Relaxed structures from a DFT study of W substituting for Si at the Σ5 (310)[001] symmetric tilt grain boundary in fluorite CoSi2

They can include metastable forms and reference structures, such as a clean host or a free molecule. Learned potentials proposed many of the starting structures, and made any amorphous part.

A periodic cell (Co58Si115W), relaxed in r2SCAN with the first 30 atoms held:
174
Lattice="10.6311 0 0 0 8.4046 0 0 0 24.8159" pbc="T T T"
Co 2.725 0.786 0.029
Si 3.656 7.072 0.006
Co 8.019 0.847 0.064
Si 0.061 6.964 0.959
Si 1.296 2.67 1.147
Si 9.299 2.707 1.142
Si 6.72 2.503 1.173
Si 3.938 2.69 1.153
Co 5.468 6.508 1.215
Co 7.831 4.404 1.833
Si 4.041 0.046 1.969
Si 6.635 0.032 1.978
Si 9.235 0.237 1.963
Si 1.421 0.259 1.953
Co 2.629 4.325 1.968
Co 8.079 4.057 22.852
Si 1.355 8.123 22.975
Si 9.35 8.109 22.986
Si 1.401 2.174 23.518
Si 9.254 2.189 23.509
Co 5.449 6.568 23.541
Si 6.733 2.352 23.583
Si 3.936 2.537 23.591
Co 0.077 6.292 23.7
Co 10.608 3.738 24.37
Si 6.377 4.64 24.621
Co 4.04 4.792 24.641
Si 8.87 5.306 24.746
Si 1.798 5.151 24.792
Si 7.248 7.15 24.793
Co 5.318 1.778 2.724
Co 10.611 1.855 2.803
Si 1.363 5.999 2.817
Si 9.262 6.002 2.78
Si 3.982 5.968 2.88
Si 6.686 6.014 3.003
Si 9.247 3.538 3.614
Co 2.663 7.724 3.633
Si 1.344 3.512 3.667
Si 3.989 3.475 3.673
Si 6.625 3.485 3.658
Co 8.011 7.731 3.673
Co 10.603 5.2 4.447
Si 1.32 0.994 4.495
Si 4.01 0.986 4.502
Si 6.639 0.987 4.508
Si 9.316 1.012 4.513
Co 5.322 5.154 4.564
Co 7.973 2.677 5.324
Si 1.324 6.877 5.316
Si 4.003 6.882 5.336
Co 2.664 2.649 5.352
Si 6.657 6.881 5.376
Si 9.313 6.884 5.356
Si 1.33 4.365 6.141
Co 5.334 0.156 6.206
Co 10.628 0.159 6.179
Si 3.991 4.315 6.201
Si 6.681 4.354 6.221
Si 9.309 4.365 6.177
Si 1.331 1.832 7.041
Co 2.672 6.036 6.99
Co 7.995 6.065 7.05
Si 3.973 1.801 7.057
Si 6.691 1.822 7.068
Si 9.303 1.858 7.052
Si 1.339 7.695 7.797
Co 5.358 3.497 7.887
Co 0.027 3.557 7.862
Si 4.008 7.711 7.897
Si 6.658 7.735 7.912
Si 9.306 7.762 7.883
Si 4.031 5.205 8.625
Si 1.36 5.231 8.677
Si 6.699 5.179 8.708
Si 9.367 5.266 8.697
Co 2.589 0.91 8.77
Co 8.007 1.016 8.826
Si 3.955 2.631 9.435
Si 1.351 2.699 9.531
Si 9.377 2.709 9.571
Co 5.33 6.847 9.622
Co 0.064 7.053 9.594
Si 6.654 2.753 9.684
Co 2.774 4.355 10.306
Si 6.593 0.14 10.393
Co 8.122 4.415 10.389
Si 3.902 0.122 10.515
Si 9.336 0.302 10.593
Si 1.381 0.278 10.684
Co 5.151 1.842 11.146
Si 1.376 6.031 11.086
Si 9.196 6.29 11.115
Si 6.67 5.938 11.194
Si 3.948 6.037 11.151
Co 0.059 2.07 11.388
Si 1.656 3.565 12.071
Co 10.364 4.707 12.094
Si 4.138 3.633 12.213
Si 8.769 3.15 12.298
Co 6.54 3.615 12.263
Si 6.939 1.356 12.435
Co 2.624 7.406 12.437
Co 7.875 7.672 12.46
W 2.407 1.441 13.184
Si 10.494 1.452 13.438
Co 5.084 1.794 13.598
Si 1.254 5.653 13.557
Si 6.645 5.688 13.552
Si 3.901 5.803 13.563
Si 9.193 5.847 13.589
Co 2.724 4.004 14.22
Si 4.038 8.273 14.32
Co 7.997 4.065 14.353
Si 1.348 7.997 14.367
Si 9.17 8.17 14.411
Si 6.55 8.345 14.381
Co 5.29 6.581 15.122
Si 6.583 2.432 15.217
Co 10.595 6.551 15.232
Si 9.204 2.413 15.288
Si 1.336 2.481 15.265
Si 3.953 2.427 15.375
Co 2.605 0.693 15.937
Si 1.342 4.893 16.045
Si 3.961 4.914 16.044
Co 7.912 0.691 16.054
Si 6.631 4.913 16.064
Si 9.254 4.886 16.079
Co 10.625 3.208 16.874
Co 5.296 3.261 16.941
Si 1.315 7.421 16.909
Si 3.972 7.44 16.869
Si 6.59 7.408 16.898
Si 9.267 7.423 16.919
Si 1.322 1.512 17.719
Si 3.956 1.518 17.727
Si 6.611 1.549 17.749
Si 9.272 1.532 17.738
Co 7.934 5.75 17.748
Co 2.658 5.752 17.719
Si 9.273 4.047 18.555
Si 1.327 4.053 18.557
Si 3.969 4.074 18.619
Si 6.62 4.076 18.613
Co 5.28 8.258 18.59
Co 10.624 8.26 18.569
Co 2.644 2.351 19.399
Co 7.952 2.379 19.431
Si 1.33 6.574 19.427
Si 9.286 6.581 19.421
Si 3.97 6.573 19.459
Si 6.634 6.594 19.464
Si 1.34 0.663 20.244
Si 9.291 0.697 20.228
Co 10.606 4.87 20.216
Si 3.995 0.715 20.301
Si 6.615 0.708 20.272
Co 5.296 4.891 20.332
Si 1.276 3.153 21.055
Si 3.907 3.235 21.097
Si 6.682 3.245 21.121
Si 9.32 3.17 21.085
Co 2.662 7.439 21.168
Co 8.014 7.467 21.156
Si 1.312 5.742 21.848
Si 6.725 5.706 21.893
Si 9.325 5.728 21.914
Co 10.627 1.369 21.958
Co 5.309 1.626 22.034
Si 3.95 5.661 22.058
Co 2.451 4.036 22.772
Si 4.025 8.312 22.779
Si 6.653 8.322 22.753

A periodic cell (Co58Si115W), relaxed in r2SCAN with the first 30 atoms held:
174
Lattice="10.6311 0 0 0 8.4046 0 0 0 24.8159" pbc="T T T"
Co 2.725 0.786 0.029
Si 3.656 7.072 0.006
Co 8.019 0.847 0.064
Si 0.061 6.964 0.959
Si 1.296 2.67 1.147
Si 9.299 2.707 1.142
Si 6.72 2.503 1.173
Si 3.938 2.69 1.153
Co 5.468 6.508 1.215
Co 7.831 4.404 1.833
Si 4.041 0.046 1.969
Si 6.635 0.032 1.978
Si 9.235 0.237 1.963
Si 1.421 0.259 1.953
Co 2.629 4.325 1.968
Co 8.079 4.057 22.852
Si 1.355 8.123 22.975
Si 9.35 8.109 22.986
Si 1.401 2.174 23.518
Si 9.254 2.189 23.509
Co 5.449 6.568 23.541
Si 6.733 2.352 23.583
Si 3.936 2.537 23.591
Co 0.077 6.292 23.7
Co 10.608 3.738 24.37
Si 6.377 4.64 24.621
Co 4.04 4.792 24.641
Si 8.87 5.306 24.746
Si 1.798 5.151 24.792
Si 7.248 7.15 24.793
Co 5.313 1.779 2.723
Co 10.604 1.857 2.805
Si 1.356 5.996 2.818
Si 9.254 6.005 2.781
Si 3.971 5.974 2.876
Si 6.674 6.01 3.007
Si 9.233 3.535 3.622
Co 2.651 7.724 3.636
Si 1.336 3.516 3.665
Si 3.979 3.477 3.672
Si 6.609 3.489 3.661
Co 7.994 7.735 3.672
Co 10.598 5.201 4.449
Si 1.314 1.001 4.494
Si 3.99 0.994 4.498
Si 6.614 0.985 4.516
Si 9.301 1.015 4.511
Co 5.292 5.158 4.565
Co 7.942 2.673 5.335
Si 1.317 6.876 5.329
Si 3.969 6.875 5.349
Si 9.304 6.892 5.34
Co 2.655 2.659 5.351
Si 6.613 6.899 5.365
Co 5.283 0.167 6.214
Co 10.628 0.166 6.175
Si 3.959 4.334 6.225
Si 6.625 4.34 6.223
Si 1.319 4.372 6.154
Si 9.277 4.368 6.152
Si 9.276 1.845 7.038
Si 1.314 1.852 7.038
Co 2.646 6.046 7.043
Co 7.95 6.063 6.997
Si 3.937 1.829 7.09
Si 6.636 1.831 7.08
Co 10.628 3.561 7.849
Si 1.323 7.732 7.824
Si 9.256 7.751 7.817
Co 5.289 3.516 7.934
Si 3.966 7.729 7.9
Si 6.604 7.724 7.922
Si 9.34 5.298 8.627
Si 3.935 5.189 8.732
Si 6.628 5.223 8.651
Si 1.294 5.256 8.702
Co 2.559 0.977 8.812
Co 7.964 0.956 8.791
Si 3.907 2.709 9.547
Si 9.286 2.675 9.47
Si 1.249 2.71 9.585
Si 6.663 2.726 9.641
Co 10.605 7.11 9.57
Co 5.299 6.854 9.656
Co 8.072 4.427 10.233
Si 3.988 0.154 10.372
Si 6.638 0.183 10.538
Co 2.554 4.373 10.47
Si 1.264 0.322 10.65
Si 9.186 0.302 10.665
Si 9.235 6.177 11.071
Si 1.377 6.264 11.095
Co 5.245 1.889 11.184
Si 6.669 5.884 11.166
Si 3.89 6.101 11.188
Co 10.479 2.08 11.376
Co 0.127 4.672 11.972
Si 8.821 3.545 12.138
Co 6.552 3.659 12.21
Si 1.779 3.067 12.342
Si 4.237 3.815 12.254
Si 3.436 1.275 12.419
Co 7.917 7.43 12.447
Co 2.607 7.588 12.5
W 8.089 1.475 13.244
Si 0.035 1.432 13.427
Si 9.357 5.666 13.543
Co 5.327 1.734 13.591
Si 1.352 5.729 13.555
Si 6.69 5.661 13.552
Si 3.897 5.901 13.587
Co 2.754 4.04 14.268
Co 8.002 4.011 14.31
Si 6.524 8.267 14.312
Si 9.263 7.993 14.368
Si 1.391 8.146 14.41
Si 4.009 8.342 14.391
Co 5.33 6.579 15.125
Si 1.421 2.417 15.238
Co 0.027 6.516 15.219
Si 4.012 2.382 15.297
Si 6.636 2.43 15.279
Si 9.317 2.455 15.299
Co 8.008 0.688 15.932
Si 1.404 4.871 16.044
Co 2.662 0.676 16.064
Si 4.017 4.899 16.057
Si 6.677 4.911 16.054
Si 9.286 4.883 16.061
Co 0.044 3.211 16.871
Co 5.344 3.239 16.926
Si 1.346 7.394 16.914
Si 4.03 7.413 16.906
Si 6.655 7.432 16.863
Si 9.314 7.412 16.902
Si 1.351 1.52 17.747
Si 4.008 1.532 17.749
Si 6.681 1.515 17.71
Si 9.313 1.516 17.714
Co 2.703 5.734 17.731
Co 7.97 5.753 17.735
Si 9.307 4.044 18.544
Si 1.362 4.05 18.566
Si 4.011 4.056 18.609
Si 6.656 4.076 18.604
Co 0.013 8.252 18.566
Co 5.351 8.256 18.586
Co 2.675 2.359 19.422
Co 7.983 2.364 19.401
Si 1.361 6.571 19.424
Si 9.311 6.575 19.421
Si 4.006 6.582 19.462
Si 6.671 6.58 19.459
Si 1.361 0.664 20.245
Si 9.315 0.688 20.221
Co 10.626 4.867 20.216
Si 4.027 0.704 20.286
Si 6.646 0.712 20.278
Co 5.324 4.885 20.323
Si 1.289 3.15 21.062
Si 3.931 3.241 21.107
Si 6.706 3.234 21.105
Si 9.33 3.169 21.075
Co 2.68 7.439 21.17
Co 8.032 7.464 21.152
Si 1.326 5.746 21.849
Si 6.734 5.707 21.894
Si 9.336 5.722 21.911
Co 0.001 1.367 21.958
Co 5.321 1.625 22.033
Si 3.967 5.657 22.049
Si 6.661 8.315 22.748
Co 2.46 4.039 22.773
Si 4.032 8.317 22.781

A periodic cell (Co58Si115W), relaxed in r2SCAN with the first 30 atoms held:
174
Lattice="10.6311 0 0 0 8.4046 0 0 0 24.8159" pbc="T T T"
Co 2.725 0.786 0.029
Si 3.656 7.072 0.006
Co 8.019 0.847 0.064
Si 0.061 6.964 0.959
Si 1.296 2.67 1.147
Si 9.299 2.707 1.142
Si 6.72 2.503 1.173
Si 3.938 2.69 1.153
Co 5.468 6.508 1.215
Co 7.831 4.404 1.833
Si 4.041 0.046 1.969
Si 6.635 0.032 1.978
Si 9.235 0.237 1.963
Si 1.421 0.259 1.953
Co 2.629 4.325 1.968
Co 8.079 4.057 22.852
Si 1.355 8.123 22.975
Si 9.35 8.109 22.986
Si 1.401 2.174 23.518
Si 9.254 2.189 23.509
Co 5.449 6.568 23.541
Si 6.733 2.352 23.583
Si 3.936 2.537 23.591
Co 0.077 6.292 23.7
Co 10.608 3.738 24.37
Si 6.377 4.64 24.621
Co 4.04 4.792 24.641
Si 8.87 5.306 24.746
Si 1.798 5.151 24.792
Si 7.248 7.15 24.793
Co 5.315 1.774 2.72
Co 10.608 1.852 2.805
Si 1.358 5.992 2.812
Si 9.26 5.996 2.775
Si 3.98 5.964 2.875
Si 6.676 6.003 3.004
Si 9.233 3.525 3.614
Co 2.658 7.716 3.627
Si 1.346 3.504 3.661
Si 3.987 3.468 3.666
Si 6.615 3.477 3.653
Co 8.003 7.721 3.67
Co 10.602 5.185 4.436
Si 1.32 0.984 4.49
Si 4.004 0.975 4.497
Si 6.622 0.968 4.502
Si 9.313 0.996 4.508
Co 5.307 5.139 4.564
Co 2.672 2.638 5.342
Co 7.947 2.654 5.317
Si 1.324 6.859 5.312
Si 3.982 6.857 5.332
Si 9.307 6.864 5.342
Si 6.641 6.863 5.368
Si 9.285 4.342 6.135
Si 1.333 4.351 6.128
Co 0.006 0.137 6.174
Co 5.309 0.135 6.2
Si 3.983 4.303 6.221
Si 6.636 4.31 6.226
Si 1.342 1.811 7.023
Si 9.285 1.817 7.009
Co 2.651 6.018 7.003
Co 7.975 6.014 7.019
Si 3.978 1.808 7.073
Si 6.65 1.805 7.058
Co 0.007 3.516 7.797
Si 1.355 7.713 7.822
Si 9.279 7.715 7.815
Co 5.316 3.484 7.945
Si 3.996 7.667 7.872
Si 6.622 7.663 7.891
Si 3.906 5.132 8.694
Si 6.727 5.121 8.703
Si 1.288 5.237 8.661
Si 9.36 5.236 8.656
Co 2.643 0.942 8.774
Co 7.979 0.93 8.76
Si 9.326 2.633 9.442
Si 1.306 2.666 9.488
Co 10.626 7.061 9.539
Si 3.927 2.722 9.621
Si 6.703 2.728 9.634
Co 5.316 6.702 9.611
Si 4.016 0.011 10.318
Co 8.2 4.339 10.378
Co 2.498 4.367 10.421
Si 6.658 8.374 10.363
Si 1.308 0.308 10.594
Si 9.298 0.284 10.581
Co 5.326 1.692 11.099
Si 1.377 6.24 11.084
Si 9.214 6.231 11.081
Si 6.668 5.784 11.188
Si 3.889 5.984 11.193
Co 10.595 2.133 11.302
Co 10.615 4.718 11.932
Co 6.607 3.521 12.263
Si 3.525 1.199 12.365
Si 7.105 1.243 12.373
Si 1.692 3.226 12.382
Si 8.877 3.266 12.395
W 4.145 3.575 12.352
Co 7.932 7.539 12.431
Co 2.62 7.602 12.439
Si 10.606 1.471 13.378
Si 1.249 5.799 13.542
Si 9.302 5.768 13.548
Co 5.34 1.684 13.609
Si 6.644 5.653 13.571
Si 3.85 5.894 13.599
Co 2.595 4.154 14.337
Si 9.182 8.188 14.344
Co 8.019 4.069 14.377
Si 1.401 8.211 14.352
Si 4.032 8.327 14.399
Si 6.619 8.287 14.383
Si 9.282 2.418 15.249
Si 1.343 2.455 15.228
Si 3.971 2.506 15.202
Co 5.303 6.588 15.153
Co 10.606 6.633 15.218
Si 6.655 2.429 15.279
Co 2.657 0.735 16.016
Co 7.977 0.697 16.056
Si 1.316 4.944 16.079
Si 3.955 4.937 16.08
Si 6.647 4.923 16.069
Si 9.288 4.923 16.067
Co 0 3.232 16.897
Co 5.297 3.267 16.913
Si 6.616 7.435 16.895
Si 9.297 7.433 16.924
Si 1.335 7.45 16.895
Si 3.996 7.454 16.908
Si 1.337 1.551 17.733
Si 3.988 1.561 17.726
Si 6.632 1.563 17.741
Si 9.296 1.554 17.744
Co 7.949 5.769 17.748
Co 2.664 5.785 17.758
Si 1.347 4.071 18.563
Si 3.981 4.088 18.608
Si 6.629 4.085 18.598
Si 9.273 4.066 18.557
Co 0.011 8.281 18.574
Co 5.314 8.28 18.602
Co 2.664 2.377 19.419
Co 7.96 2.392 19.431
Si 1.333 6.599 19.441
Si 9.302 6.597 19.421
Si 3.989 6.599 19.472
Si 6.65 6.605 19.464
Si 1.358 0.684 20.244
Si 9.3 0.709 20.223
Co 10.612 4.883 20.221
Si 4.006 0.727 20.295
Si 6.632 0.725 20.283
Co 5.311 4.902 20.323
Si 1.279 3.164 21.06
Si 9.325 3.179 21.085
Si 3.925 3.252 21.105
Si 6.686 3.252 21.118
Co 2.669 7.452 21.177
Co 8.024 7.475 21.156
Si 1.322 5.75 21.852
Si 6.729 5.715 21.894
Si 9.326 5.732 21.915
Co -0.001 1.369 21.959
Co 5.313 1.631 22.036
Si 3.958 5.67 22.05
Co 2.458 4.042 22.773
Si 4.029 8.32 22.784
Si 6.656 8.321 22.752

A periodic cell (Co58Si115W), relaxed in r2SCAN with the first 30 atoms held:
174
Lattice="10.6311 0 0 0 8.4046 0 0 0 24.8159" pbc="T T T"
Co 2.725 0.786 0.029
Si 3.656 7.072 0.006
Co 8.019 0.847 0.064
Si 0.061 6.964 0.959
Si 1.296 2.67 1.147
Si 9.299 2.707 1.142
Si 6.72 2.503 1.173
Si 3.938 2.69 1.153
Co 5.468 6.508 1.215
Co 7.831 4.404 1.833
Si 4.041 0.046 1.969
Si 6.635 0.032 1.978
Si 9.235 0.237 1.963
Si 1.421 0.259 1.953
Co 2.629 4.325 1.968
Co 8.079 4.057 22.852
Si 1.355 8.123 22.975
Si 9.35 8.109 22.986
Si 1.401 2.174 23.518
Si 9.254 2.189 23.509
Co 5.449 6.568 23.541
Si 6.733 2.352 23.583
Si 3.936 2.537 23.591
Co 0.077 6.292 23.7
Co 10.608 3.738 24.37
Si 6.377 4.64 24.621
Co 4.04 4.792 24.641
Si 8.87 5.306 24.746
Si 1.798 5.151 24.792
Si 7.248 7.15 24.793
Co 5.314 1.775 2.721
Co 10.605 1.847 2.809
Si 1.353 5.989 2.818
Si 9.258 5.995 2.778
Si 3.974 5.969 2.875
Si 6.674 6.004 3.005
Si 9.233 3.523 3.615
Co 2.648 7.712 3.638
Si 1.337 3.504 3.661
Si 3.978 3.467 3.67
Si 6.612 3.478 3.657
Co 8.005 7.722 3.673
Co 10.594 5.182 4.44
Si 1.298 0.968 4.511
Si 3.993 0.974 4.488
Si 6.621 0.968 4.502
Si 9.319 0.986 4.528
Co 5.297 5.146 4.563
Co 2.648 2.634 5.338
Co 7.954 2.651 5.321
Si 1.309 6.849 5.331
Si 3.957 6.846 5.351
Si 6.64 6.865 5.369
Si 9.303 6.858 5.351
Si 1.306 4.343 6.147
Co 5.297 0.131 6.187
Co 10.621 0.105 6.219
Si 3.948 4.317 6.2
Si 6.651 4.328 6.208
Si 9.294 4.336 6.157
Si 1.315 1.796 7.023
Si 3.955 1.793 7.041
Si 6.641 1.805 7.045
Si 9.281 1.808 7.03
Co 2.609 6.007 7.04
Co 7.982 6.031 7.029
Co 0.01 3.5 7.825
Co 5.304 3.495 7.874
Si 1.276 7.65 7.928
Si 3.975 7.674 7.859
Si 6.615 7.681 7.881
Si 9.311 7.689 7.929
Co 2.604 0.917 8.738
Si 3.925 5.145 8.692
Si 6.659 5.159 8.671
Si 9.336 5.188 8.666
Co 7.954 0.951 8.76
Si 1.298 5.186 8.802
Si 3.906 2.67 9.442
Si 1.277 2.629 9.545
Si 9.316 2.659 9.494
Si 6.636 2.708 9.593
Co 5.281 6.79 9.588
Co 10.595 6.888 9.694
Co 8.069 4.342 10.332
Si 3.966 0.09 10.371
Si 6.553 0.096 10.364
Co 2.634 4.264 10.43
Si 1.402 0.14 10.514
Si 9.179 0.275 10.521
Co 5.168 1.886 11.126
Si 3.815 6.072 11.115
Si 9.008 6.204 11.054
Si 6.557 5.837 11.188
Co 10.564 2.009 11.337
Co 10.627 4.739 11.703
Si 4.278 3.811 12.229
Si 1.711 3.214 12.3
Si 8.881 3.327 12.318
Co 6.594 3.626 12.262
Si 3.395 1.319 12.393
Si 6.951 1.368 12.388
Co 7.774 7.655 12.387
W 10.624 7.704 12.419
Co 2.731 7.593 12.456
Si 1.394 5.66 13.325
Si 10.581 1.595 13.459
Si 9.388 5.607 13.485
Co 5.168 1.921 13.618
Si 6.694 5.768 13.563
Si 3.933 5.934 13.568
Co 2.808 4.029 14.224
Si 9.066 8.19 14.335
Co 7.999 4.117 14.36
Si 1.529 8.218 14.373
Si 4.031 8.394 14.375
Si 6.549 8.392 14.365
Co 0.03 6.619 15.024
Co 5.318 6.649 15.147
Si 1.419 2.452 15.225
Si 6.643 2.487 15.265
Si 9.236 2.457 15.259
Si 3.977 2.443 15.407
Si 1.376 4.946 15.944
Co 7.959 0.722 16.02
Si 9.325 4.96 16.027
Co 2.659 0.715 16.072
Si 4.012 4.952 16.054
Si 6.659 4.967 16.074
Co 0.038 3.265 16.832
Si 1.314 7.423 16.847
Si 9.335 7.443 16.834
Si 4.015 7.455 16.916
Si 6.636 7.457 16.904
Co 5.335 3.295 16.969
Si 1.33 1.566 17.735
Si 6.652 1.571 17.746
Si 9.318 1.572 17.708
Co 2.656 5.773 17.698
Co 8.001 5.798 17.727
Si 4.007 1.563 17.777
Si 1.345 4.08 18.543
Si 9.313 4.073 18.527
Co 0.011 8.273 18.53
Si 3.979 4.108 18.617
Si 6.675 4.124 18.608
Co 5.33 8.283 18.607
Co 2.657 2.389 19.421
Co 7.99 2.404 19.415
Si 1.346 6.597 19.416
Si 3.984 6.6 19.446
Si 9.32 6.607 19.418
Si 6.674 6.61 19.454
Si 1.351 0.681 20.228
Si 9.316 0.709 20.204
Co 10.623 4.889 20.215
Si 4.01 0.731 20.3
Si 6.65 0.737 20.28
Co 5.318 4.918 20.321
Si 1.28 3.167 21.063
Si 9.336 3.185 21.082
Si 3.932 3.259 21.104
Si 6.695 3.256 21.109
Co 2.671 7.453 21.165
Co 8.037 7.481 21.152
Si 1.326 5.754 21.846
Si 6.74 5.724 21.893
Si 9.332 5.731 21.911
Co 0 1.369 21.955
Co 5.318 1.635 22.033
Si 3.957 5.672 22.051
Si 6.659 8.322 22.748
Co 2.458 4.044 22.774
Si 4.03 8.321 22.78

A periodic cell (Co58Si115W), relaxed in r2SCAN with the first 30 atoms held:
174
Lattice="10.6311 0 0 0 8.4046 0 0 0 24.8159" pbc="T T T"
Co 2.725 0.786 0.029
Si 3.656 7.072 0.006
Co 8.019 0.847 0.064
Si 0.061 6.964 0.959
Si 1.296 2.67 1.147
Si 9.299 2.707 1.142
Si 6.72 2.503 1.173
Si 3.938 2.69 1.153
Co 5.468 6.508 1.215
Co 7.831 4.404 1.833
Si 4.041 0.046 1.969
Si 6.635 0.032 1.978
Si 9.235 0.237 1.963
Si 1.421 0.259 1.953
Co 2.629 4.325 1.968
Co 8.079 4.057 22.852
Si 1.355 8.123 22.975
Si 9.35 8.109 22.986
Si 1.401 2.174 23.518
Si 9.254 2.189 23.509
Co 5.449 6.568 23.541
Si 6.733 2.352 23.583
Si 3.936 2.537 23.591
Co 0.077 6.292 23.7
Co 10.608 3.738 24.37
Si 6.377 4.64 24.621
Co 4.04 4.792 24.641
Si 8.87 5.306 24.746
Si 1.798 5.151 24.792
Si 7.248 7.15 24.793
Co 5.316 1.777 2.719
Co 10.608 1.855 2.804
Si 1.362 6.001 2.813
Si 9.259 6.004 2.773
Si 3.976 5.973 2.874
Si 6.683 6.013 3.003
Si 9.243 3.539 3.61
Co 2.658 7.723 3.634
Si 1.341 3.514 3.659
Si 3.992 3.48 3.661
Si 6.615 3.487 3.652
Co 8.006 7.73 3.672
Co 10.604 5.204 4.434
Si 1.323 0.998 4.493
Si 3.998 0.99 4.491
Si 6.633 0.985 4.5
Si 9.32 1.002 4.513
Co 5.307 5.157 4.558
Co 2.671 2.662 5.337
Co 7.96 2.674 5.313
Si 1.321 6.876 5.322
Si 3.98 6.872 5.34
Si 9.319 6.889 5.348
Si 6.645 6.881 5.37
Si 1.332 4.381 6.127
Si 9.3 4.365 6.146
Co 0.02 0.153 6.194
Co 5.309 0.16 6.188
Si 3.964 4.346 6.21
Si 6.664 4.351 6.207
Si 1.349 1.839 7.013
Si 6.646 1.836 7.044
Si 9.292 1.833 7.005
Co 2.638 6.059 7.037
Co 7.993 6.05 7.027
Si 3.978 1.838 7.059
Co 0.021 3.539 7.807
Co 5.333 3.545 7.894
Si 3.995 7.716 7.856
Si 6.625 7.696 7.879
Si 9.297 7.74 7.862
Si 1.329 7.758 7.906
Co 7.953 0.969 8.744
Si 1.292 5.247 8.683
Si 3.947 5.186 8.692
Si 6.729 5.167 8.705
Si 9.354 5.253 8.678
Co 2.625 0.991 8.798
Si 9.295 2.667 9.394
Si 1.302 2.729 9.519
Si 3.953 2.738 9.492
Si 6.655 2.741 9.619
Co 5.332 6.785 9.62
Co 10.622 7.059 9.615
Si 4.043 0.106 10.301
Si 6.631 0.088 10.378
Co 8.172 4.325 10.389
Co 2.584 4.379 10.415
Si 9.234 0.274 10.553
W 1.319 0.341 10.716
Co 5.226 1.827 11.129
Si 1.371 6.17 11.137
Si 9.228 6.186 11.13
Si 6.691 5.846 11.187
Si 3.921 6.049 11.179
Co 10.469 2.151 11.291
Co 0 4.64 12.023
Si 1.763 3.061 12.202
Si 4.236 3.727 12.169
Si 3.373 1.205 12.313
Co 6.576 3.618 12.262
Si 6.969 1.32 12.434
Si 8.795 3.251 12.446
Co 7.879 7.593 12.433
Co 2.612 7.496 12.534
Si 10.529 1.415 13.354
Co 5.115 1.86 13.608
Si 1.33 5.658 13.578
Si 6.672 5.713 13.571
Si 9.311 5.728 13.577
Si 3.907 5.837 13.592
Co 2.771 3.918 14.195
Co 7.968 4.085 14.406
Si 1.377 8.144 14.386
Si 9.19 8.13 14.354
Si 3.972 8.337 14.379
Si 6.558 8.328 14.377
Co 5.292 6.595 15.146
Si 1.342 2.363 15.168
Si 9.234 2.405 15.227
Co 0.016 6.538 15.217
Si 6.61 2.422 15.268
Si 3.941 2.367 15.412
Co 7.95 0.673 16.028
Si 1.379 4.84 16.016
Si 3.987 4.884 16.047
Co 2.613 0.653 16.076
Si 6.625 4.916 16.098
Si 9.273 4.888 16.084
Co 0.014 3.187 16.834
Si 1.312 7.379 16.924
Si 3.992 7.407 16.915
Si 6.613 7.409 16.904
Si 9.298 7.408 16.9
Co 5.302 3.238 16.972
Si 1.317 1.517 17.749
Si 6.637 1.53 17.745
Si 9.289 1.523 17.723
Co 2.667 5.712 17.721
Si 3.975 1.511 17.776
Co 7.954 5.751 17.76
Si 1.326 4.029 18.549
Si 9.293 4.03 18.535
Si 3.976 4.059 18.635
Si 6.641 4.074 18.618
Co 5.312 8.247 18.608
Co 10.624 8.251 18.579
Co 2.646 2.353 19.432
Co 7.968 2.37 19.427
Si 1.341 6.564 19.422
Si 9.296 6.576 19.427
Si 3.976 6.565 19.459
Si 6.652 6.583 19.475
Si 9.297 0.692 20.229
Co 10.61 4.862 20.211
Si 1.345 0.656 20.251
Si 4.003 0.705 20.304
Si 6.631 0.707 20.282
Co 5.306 4.886 20.336
Si 1.273 3.153 21.067
Si 3.916 3.236 21.11
Si 6.692 3.238 21.117
Si 9.323 3.166 21.084
Co 2.667 7.43 21.171
Co 8.023 7.462 21.164
Si 1.312 5.737 21.846
Si 6.728 5.703 21.9
Si 9.332 5.722 21.914
Co 10.628 1.365 21.961
Co 5.313 1.623 22.035
Si 3.957 5.657 22.06
Co 2.453 4.038 22.777
Si 4.026 8.311 22.781
Si 6.656 8.319 22.755
